Calculated properties

Rb3Cl2Br (space group P-3m1); GGA-PBEsol (remark: without LO-TO splitting); top zone-centre optical mode 146 cm^-1